First-principles data

| Formula | Symmetry | System | Functional | Remark | EA [eV] |
|---|---|---|---|---|---|
| FeHgO(100) surface | C2/m | 4.3 Å slab | LDA+U | doubtful | 5.2 |